* InGaZnO4 in a low-density amorphous state at 5.24 g/cm³, Zn atom (bonded to 4 O at 1.88 to 2.06 Å), melt-quench model no. 5, without defects: DFT (r2SCAN) (remark: such values missed their lab check; a learned potential made the glass) nuclear quadrupole coupling constant C_Q of ⁶⁷Zn 25.5 MHz, η (EFG) 0.27
* In-Ga-Zn oxide (amorphous, 1:3:6 metal atomic ratio), Zn atom (bonded to 4 O at 1.97 to 1.99 Å), melt-quench model no. 4, without defects: LAK on r2SCAN geometries (remark: such values missed their lab check; a learned potential made the glass) nuclear quadrupole coupling constant C_Q of ⁶⁷Zn -9.8 MHz
* amorphous In-Ga-Zn oxide (In:Ga:Zn = 1:1:2), Zn atom (bonded to 4 O at 1.94 to 1.99 Å), defect-free, quenched sample 2: HSE06 on r2SCAN geometries (remark: such values missed their lab check; a learned potential made the glass) nuclear quadrupole coupling constant C_Q of ⁶⁷Zn 10.4 MHz
* amorphous gallium zinc oxide with an atomic Ga:Zn ratio of 1:5, Zn atom (bonded to 4 O; 3.77 Å from the defect) at interstitial H (charge -1; as a hydroxyl; nearest metals Zn at 2.5 Å, Zn at 2.5 Å, Zn at 2.6 Å, Zn at 2.6 Å and Zn at 3.1 Å): LAK on r2SCAN geometries (remark: such values missed their lab check; a learned potential made the glass; metals trap two of the electrons, and in HSE06 such forms are almost never as stable as charge +1; includes a lasting rearrangement of the glass) nuclear quadrupole coupling constant C_Q of ⁶⁷Zn 9.4 MHz
* amorphous indium zinc oxide with an atomic In:Zn ratio of 1:3, Zn atom (bonded to 4 O at 1.95 to 2.05 Å), melt-quench model no. 2, without defects: HSE06 on r2SCAN geometries (remark: such values missed their lab check; a learned potential made the glass) nuclear quadrupole coupling constant C_Q of ⁶⁷Zn 19.6 MHz
* In-Ga-Zn oxide (amorphous, 5:1:3 metal atomic ratio), Zn atom (bonded to 4 O at 1.97 to 2.02 Å), melt-quench model no. 3, without defects: r2SCAN with semicore states (remark: such values missed their lab check; a learned potential made the glass; the sign means little, as η is near 1) nuclear quadrupole coupling constant C_Q of ⁶⁷Zn -12.4 MHz
* amorphous In-Ga-Zn oxide (In:Ga:Zn = 5:1:6), Zn atom (bonded to 4 O at 1.95 to 2.00 Å), defect-free, quenched sample 4: LAK on r2SCAN geometries (remark: such values missed their lab check; a learned potential made the glass) nuclear quadrupole coupling constant C_Q of ⁶⁷Zn 21.6 MHz
* amorphous indium zinc oxide with an atomic In:Zn ratio of 1:1, Zn atom (bonded to 4 O at 1.91 to 2.09 Å), melt-quench model no. 4, without defects: DFT (r2SCAN) (remark: such values missed their lab check; a learned potential made the glass) nuclear quadrupole coupling constant C_Q of ⁶⁷Zn 16.4 MHz, η (EFG) 0.33
* In-Ga-Zn oxide (amorphous, 1:1:4 metal atomic ratio), Zn atom (bonded to 4 O at 1.94 to 2.09 Å) (the higher in coupling of 2 such), melt-quench model no. 3, without defects: r2SCAN with semicore states (remark: such values missed their lab check; a learned potential made the glass) nuclear quadrupole coupling constant C_Q of ⁶⁷Zn 22.6 MHz
* amorphous indium zinc oxide with an atomic In:Zn ratio of 1:5, Zn atom (bonded to 3 O; to 4 O without the defect; 2.75 Å from the defect) at an O vacancy holding one H (charge -1; as H on metal; the missing O was bonded to 4 Zn; nearest metals Zn at 1.8 Å, Zn at 1.9 Å, Zn at 2.1 Å, Zn at 2.7 Å and Zn at 3.1 Å): LAK on r2SCAN geometries (remark: such values missed their lab check; a learned potential made the glass; it may ionize in a larger cell; metals trap two of the electrons, and in HSE06 such forms are almost never as stable as charge +1) nuclear quadrupole coupling constant C_Q of ⁶⁷Zn 54.3 MHz